Calculated properties

[rev-vdW-DF2] α-cristobalite SiO2(101) slab bearing 4.9 single silanols (≡Si-OH) per square nanometer of surface, band of the O-H stretch of OH bonded to Hf and Si (one mode per cell) at the reacting site before the step O-HfCl(OH)2* + H2O → O-Hf(OH)3* + HCl (earlier: HfCl4 binds at O-H and loses Cl as HCl, then H2O replaces the grafted group's Cl with OH, releasing HCl (twice)), 1.6 nm² cell: mean bond length ⟨r⟩ of the stretching bonds = 0.980 angstrom